Simulation summary

1. rhombohedral AsBiSe3 [R-3, no. 148]: vdW-DF-cx atomic volume 27.7 Å^3/atom
2. tetragonal Ge2LaPd2 [I4/mmm, no. 139]: DFT-r2SCAN bulk modulus B0 114 GPa
3. monoclinic Gd2O8Rb4SrTh [C2/m, no. 12]: r²SCAN+rVV10 mass per unit volume 6.27 g cm⁻³, ΔE vs. competing phases 6 meV/atom, cohesive energy (E_coh) 5.57 eV atom⁻¹
4. cubic Cd2O7Rh2 [Fd-3m, no. 227]: DFT-r2SCAN magnetic moment per atom 0.32 μB/atom
5. rhombohedral ClS13Ti6Y [R3, no. 146]: HSE06+D3 atomic volume 20.9 Å^3/atom
6. NiSnF6 [R-3]: DFT-r2SCAN largest site-resolved magnetic moment 1.73 μ_B, net magnetization 0.00 T, E(lowest non-FM order) − E(FM) -2 meV per magnetic atom
7. LaWSbO6 [P21/c]: DFT-r2SCAN formation enthalpy -2.50 eV atom⁻¹
8. orthorhombic AuO3V [Cmcm, no. 63]: DFT-r2SCAN calculated bandgap 1.15 eV
9. orthorhombic AlAuPd6 [Cmcm, no. 63]: DFT-r2SCAN formation enthalpy -0.37 eV atom⁻¹
10. orthorhombic BeCN2 [Pmma, no. 51]: DFT-r2SCAN formation enthalpy -0.50 eV atom⁻¹
11. monoclinic Cd5O6Zn [C2/m, no. 12]: DFT-r2SCAN electronic part of the relative permittivity at the r²SCAN level 5.73
12. orthorhombic BaIn2Te4 [Cccm, no. 66]: DFT-HSE06 calculated bandgap 1.66 eV
13. ilmenite-type ZnSnO3 [R-3]: HSE06 with spin-orbit coupling where it matters, over all directions CBM effective mass 0.24 m₀
14. hexagonal ordered Ta1.5Nb0.5S3 [P6322, no. 182], (10-13) facet: r²SCAN+rVV10 (remark: may be polar) γ_surf 1.67 J/m^2
15. RbCa2AsI2 [P-3m1]: r²SCAN+rVV10 shear modulus of elasticity 17 GPa, Young's modulus (Y) 42 GPa
16. rhombohedral BaFeO3 [R3m, no. 160], neutral missing oxygen atom (VO), at the O-rich extreme: r²SCAN+U defect formation enthalpy ΔHf 0.91 eV
17. Yb2Mo3O12 [P-421m]: DFT-r2SCAN (remark: the magnetic order is undecided) largest site-resolved magnetic moment 0.95 μ_B, net magnetization 0.08 T, E(lowest non-FM order) − E(FM) 0.0 meV per magnetic atom
18. BeGa2GeAs4 [I-42m]: DFT-r2SCAN bulk modulus B0 74 GPa
19. orthorhombic BiNaO6Ti2 [Amm2, no. 38]: DFT-r2SCAN mass per unit volume 5.89 g cm⁻³, cohesive energy (E_coh) 5.63 eV atom⁻¹; vs measured: Na0.5Bi0.5TiO3 (alloy, rhombohedral perovskite, R3c): density = 6.01 g/cm³ (ceramic, X-ray density, powder XRD Rietveld)
20. hexagonal Os4YZr [P63mc, no. 186], (11-23) facet: DFT-r2SCAN γ_surf 2.60 J/m^2
21. triclinic Ag8CdGa6Mg16PbS32 [P1, no. 1], (101) facet: DFT-r2SCAN (remark: may be polar) γ_surf 0.59 J/m^2
22. Zr24O7N20 [P-31m]: DFT-r2SCAN atomic volume 12.1 Å^3/atom
23. Sc2Co3Si [P63/mmc], (20-23) surface: DFT-r2SCAN γ_surf 2.06 J/m^2
24. tetragonal SbV2 [I4/mmm, no. 139]: DFT-r2SCAN (remark: the magnetic order is undecided) largest site-resolved magnetic moment 1.36 μ_B, net magnetization 0.00 T, absolute DOS spin polarization at EF 0.00 %